Computed values

When GeBiTe3 [P21/m] is calculated with r²SCAN+rVV10, the cell length a is 7.214 angstrom, the b lattice parameter is 4.201 angstrom, the c-axis length is 10.42 angstrom, the ρ is 7.076 g/cc, the mean NN distance is 2.881 angstrom and the angle between the a and c axes of the conventional cell is 99.22 °.